DFT results

rVV10 run on NbOIBr (space group P1) (remark: doubtful) finished: effective mass of electrons = 0.98 m0
vdW-DF2 run on TaLa₂LiS₄O₂ (space group P1) finished: effective mass of electrons = 1.13 m0
HISS run on In₂Ga₂TeS₃Se₂ (space group P1) finished: effective mass of electrons = 0.21 m0
r2SCAN+D3(BJ) run on Ga₂TeSe (space group P6̄m2) finished: effective mass of electrons = 0.13 m0
r2SCAN+D4+SOC run on CdAt₂ (space group P4₂/nmc) finished: effective mass of electrons = 0.13 m0
HISS run on Ag₃LiO₂ (space group Amm2) finished: effective mass of electrons = 0.54 m0
r2SCAN+rVV10 run on CdCu₂SiS₄ (space group Pc) finished: effective mass of electrons = 0.21 m0
HSE12+SOC run on PtPdSr₂H₈ (space group C2/m) finished: effective mass of electrons = 0.32 m0
PBEsol run on Mg₄As₂O (space group I4/mmm) finished: effective mass of electrons = 0.27 m0
r2SCAN run on Zn8SnGe3O16 (space group Cm) finished: effective mass of electrons = 0.26 m0
MS0 run on K3HF2 (space group P-3m1) finished: effective mass of electrons = 0.57 m0
PBEsol run on TlYGeI₆ (space group P312) finished: effective mass of electrons = 0.72 m0
PBEsol run on cesium bifluoride (space group R3̄m) finished: effective mass of electrons = 0.56 m0
WC run on BeZn2STeSe (space group C2) finished: effective mass of electrons = 0.15 m0
PBEsol run on FeNbAs (space group F4̄3m) finished: effective mass of electrons = 0.29 m0
WC run on Sr2AuP (space group R3m) finished: effective mass of electrons = 0.30 m0